Simulation summary

Compound & Symmetry & Case & Method & Result \\
\hline
Sc6CoAg2 & Amm2, #38 & Zr at the Sc position (Zr_{Sc}) (site 2 of 4), substituted fraction x = 1/18 & r2SCAN & substitutional energy -0.07 eV \\
MnPdCu4 & F-43m, #216 & Re at the Mn position (Re_{Mn}), substituted fraction x = 1/4 & r2SCAN & unit-cell parameter a 6.726 Å; average nearest-neighbor distance at the 16-coordinate dopant site 2.798 Å; volume change per atom -1.318 % \\